Computed values

Formula	Space group	Functional	Compression modulus [GPa]
Pt4CoNi3Ga4	#2	PET-OMat-S (machine-learned potential)	176
Y3ZnN	Cmcm	SevenNet-0 (machine-learned potential)	59
Li2BaSiSTe2Se	#8	PET-OMat-S (machine-learned potential)	27
Sn2SO3	#166	MACE-MPA-0 (machine-learned potential)	64